Y₄CuZn in P4/mmm, No. 123; OFR2; heat of formation -0.17 eV/atom